Calculated properties

| formula | case | theory | remark | result |
|---|---|---|---|---|
| reaction cyclo[CCCHCHCH]* → CHCHCHCC* on Ni-terminated δ-Ni2Si(100) (axes b < a < c) | - | harmonic transition-state theory on optB88-vdW//rev-vdW-DF2 | the same calculation in rev-vdW-DF2 missed its lab check on barriers | log10 of the forward rate constant in s⁻¹ (200 °C) -0.4; log10 of the forward rate constant in s⁻¹ (300 °C) 1.9; log10 of the forward rate constant in s⁻¹ (400 °C) 3.6; log10 of the backward rate constant in s⁻¹ (300 °C) 8.8 |
| amorphous SiO$_{2}$ with 4.1 OH per 100 Å² of surface | RuO4 adsorbed on a full inhibitor layer of 2,2,6,6-tetramethyl-3,5-heptanedione (enol) (bound by Hthd + OH* → C11H19O2* + H2O; 1.4 per nm²), lateral cell area: 1.45 nm² | transition-state theory on rev-vdW-DF2//r2SCAN+rVV10 | not checked against measurements; one patch of a glass that a learned potential made; the reference layer relaxed to a lower form; the slab has a lower form; with estimated vibrations | log10 of the rate constant of molecular desorption in s⁻¹ (150 °C) 12.7 |